Simulation summary

NiCp2 adsorbed on bare monoclinic HfO2(-111) (molecular adsorption, coverage 0.76 nm⁻²) was studied in rev-vdW-DF2//r²SCAN+rVV10 (remark: not checked against measurements), where its energy of adsorption, negative when adsorption is favorable equals -0.84 eV.
Within HSE06-D3//r²SCAN+rVV10, MgCp2 adsorbed on bare monoclinic ZrO2(-111) (molecular adsorption, coverage 0.75 nm⁻²) (remark: not checked against measurements; partly dissociated, with a bond stretched by over 18%) is found to have an energy of adsorption, negative when adsorption is favorable of -2.79 eV.
MoOF4 adsorbed on Mo(110) with an B precoverage of 23.2 nm⁻² (slab area 1.12 × 10⁻¹⁴ cm² per cell) was studied in RPBE//rev-vdW-DF2 (remark: the same calculation in rev-vdW-DF2 missed its lab check on clean surfaces), where its Ead (negative = bound) equals 0.05 eV.
Within RPBE//rev-vdW-DF2, Co(CH2CHCH2)(CO)3 adsorbed on Co/Si-terminated CoSi(100) precovered with 2.6 CH2CHCH2 per nm² (1.56 nm² cell) (remark: the same calculation in rev-vdW-DF2 missed its lab check on clean surfaces) is found to have an Ead (negative = bound) of 1.28 eV.
Within rev-vdW-DF2, Ru(CH3)Cp(CO)2 adsorbed on Ru(0001) precovered with 10.1 O per nm² (slab area 1.59 × 10⁻¹⁴ cm² per cell) (remark: this method missed its lab check on clean surfaces) is found to have an Ead (negative = bound) of -1.24 eV.
Within r²SCAN+rVV10//rev-vdW-DF2, BH3 adsorbed on Ir(111) with an Cl precoverage of 7.8 nm⁻² (slab area 1.03 × 10⁻¹⁴ cm² per cell) (remark: the same calculation in rev-vdW-DF2 missed its lab check on clean surfaces; the layer rearranges into a higher form than its reference, and a lower one may exist; the search may have missed a lower arrangement of the layer) is found to have an Ead (negative = bound) of -2.07 eV and a weakening of adsorption relative to the clean surface (positive if weaker) of 1.15 eV.
Cl on NbSi2(10-12), Si-terminated and precovered with 13.7 Si adatoms/nm² (slab area 1.53 × 10⁻¹⁴ cm² per cell) was studied in rev-vdW-DF2 (remark: this method missed its lab check on clean surfaces; the surface itself rearranges; the layer has a lower arrangement that the search missed), where its Ead (negative = bound) equals -3.68 eV and its weakening of adsorption relative to the clean surface (positive if weaker) equals 0.04 eV.
Within optB88-vdW//rev-vdW-DF2, AlI3 adsorbate on the Al/Ni-terminated NiAl(110) surface carrying 3.0 C2H5C5H4 per nm² (slab area 1.64 × 10⁻¹⁴ cm² per cell) (remark: the same calculation in rev-vdW-DF2 missed its lab check on clean surfaces; an adsorbed state may be short-lived; it may split as it lands) is found to have an Ead (negative = bound) of -1.93 eV.
HCN adsorbed on (110)-oriented, Al/Co-terminated CoAl after prior adsorption of 2.2 I atoms per nm² (slab area 0.91 × 10⁻¹⁴ cm² per cell) was studied in optB88-vdW//rev-vdW-DF2 (remark: the same calculation in rev-vdW-DF2 missed its lab check on clean surfaces), where its Ead (negative = bound) equals -2.23 eV and its weakening of adsorption relative to the clean surface (positive if weaker) equals -0.06 eV.
Within r²SCAN+rVV10, WCl5 adsorbed on Ge(100)-(2×1) with one OH and one H per dimer, all OH on the same side of the row (molecular adsorption, coverage 0.78 nm⁻²) (remark: not checked against measurements; a bond of the surface opens) is found to have an energy of adsorption, negative when adsorption is favorable of -2.23 eV.
SiH4 adsorbed on a silicon-terminated CoSi2(111) slab precovered with 9.9 chlorine atoms per nm² (slab area 1.12 × 10⁻¹⁴ cm² per cell) was studied in r²SCAN+rVV10//rev-vdW-DF2 (remark: the same calculation in rev-vdW-DF2 missed its lab check on clean surfaces; the surface itself rearranges; the layer has a lower arrangement that the search missed; may include a further rebuilding of the surface), where its Ead (negative = bound) equals -0.18 eV and its weakening of adsorption relative to the clean surface (positive if weaker) equals 0.02 eV.
Within r²SCAN+rVV10//rev-vdW-DF2, HF adsorbed on Al/Cu-terminated θ-CuAl2(101) (remark: the same calculation in rev-vdW-DF2 missed its lab check) is found to have an Ead (negative = bound) of -0.27 eV.
SiH4 adsorbed on Rh(111) precovered with 1.3 hfac per nm² (1.57 nm² cell, hfac: hexafluoroacetylacetonate) was studied in optB88-vdW//rev-vdW-DF2 (remark: the same calculation in rev-vdW-DF2 missed its lab check on clean surfaces; an adsorbed state may be short-lived; only a state on top of the layer, and a chemisorbed one may have been missed; it may split as it lands), where its Ead (negative = bound) equals -0.22 eV.
Within r²SCAN+rVV10, HNMe2 adsorbed on Pt(111), with a quarter layer of O in fcc hollows (2×2) (coverage 0.94 per nm², intact) (remark: not checked against measurements) is found to have an energy of adsorption, negative when adsorption is favorable of -1.58 eV.
Within r²SCAN+rVV10//rev-vdW-DF2, TiI4 adsorbed on Al-terminated γ-TiAl(110) precovered with 6.6 C2H5 per nm² (slab area 1.37 × 10⁻¹⁴ cm² per cell) (remark: the same calculation in rev-vdW-DF2 missed its lab check on clean surfaces; the surface itself rearranges; the energy of spin polarization is rev-vdW-DF2's; the program warned about an electronic state; may include a further rebuilding of the surface; the slab's lower magnetic state isn't used) is found to have an Ead (negative = bound) of -0.70 eV.
Within rev-vdW-DF2, NH2(ads) on clean Cu(110) (molecular adsorption, coverage 0.93 nm⁻²) (remark: the same calculation in r2SCAN+rVV10 missed its lab check) is found to have an energy of adsorption, negative when adsorption is favorable of -3.06 eV.